compound  symmetry  method  result
Al₂Zn₃  I4/mmm  DFT (r2SCAN)  resistivity times mean free path, ρλ (along c) 7.240 10⁻¹⁶ Ω m²
MgCdSi2Sb2As2  C2  DFT (r2SCAN)  electron effective mass 0.12 m_e
MgZrPdZn  F-43m  OFR2  formation energy -0.48 eV/atom
Ge₂PdRuSr  I-4m2  r2SCAN+rVV10  volume 19.1 Å³/atom